First-principles data

We ran rev-vdW-DF2 on the Al(CH<sub>3</sub>)<sub>3</sub> adsorbate on the Al<sub>3</sub>Sc(111) slab with mixed Al–Sc termination and a pre-existing adlayer of 8.6 CH<sub>3</sub> units per nm² (simulation cell of 1.16 nm² in the surface plane) (remark: this method missed its lab check on clean surfaces; it binds differently on the clean surface) and found that its ΔE<sub>ads</sub> relative to the clean surface (positive = weaker adsorption) is 0.46 eV.
We ran r2SCAN + one-dimensional multiphonon theory with HSE06 coupling on C<sub>O</sub>-As<sub>Si</sub> in low quartz (O<sub>2</sub>Si) (spin-polarized, total moment 0 μB at charge state +1 and 1 μB at charge state 0) (remark: it has rearranged away from the named sites; the same atoms are lower as another defect; depends on where the coupling is taken; such values missed their lab check badly, and real capture can be far faster) and found that its direct non-radiative multiphonon capture cross-section for holes at 300 K, defect initially in charge state 0 is 3.5e-18 cm².